HfTa$_{2}$NbC$_{4}$ (space group I4/mmm) by GGA-PBE → computed band gap 0.0 eV
α-Ga4GeO8 (space group C2/m), +2% biaxial strain in the (010) plane by GGA-PBEsol → computed band gap 2.0 eV